Computed values

Crystal	Functional	Shortest bond from adsorbate Si to surface Nb [Å]	Shortest bond from adsorbate Br to surface Nb [Å]	Longest Cl-Si bond length within the adsorbate [Å]	Si-Br bond length within the adsorbate [Å]
SiBrCl2 adsorbed on Si-terminated NbSi2(10-12)	rev-vdW-DF2	2.59	2.97	2.11	2.44